First-principles data

## clean (111) surface of copper, I atom (bonded to Zr, and to 3 Cu of the surface; one of 2 alike) of intact adsorbed ZrI4, θ = 1.14 nm⁻²
r2SCAN+rVV10 results
bond length I-Zr: 2.93 Å
shortest bond length I-Cu (to the surface): 2.87 Å
longest bond length I-Cu (to the surface): 2.93 Å
height above the adsorbate-free surface's top heavy atom: 2.5 Å